DFT results

Calculations on Al3As2GaP2 (Amm2, no. 38) (at p = 6 GPa) with PET-OMat-S (machine-learned potential) yield a mean atomic volume of 21 Å^3/atom.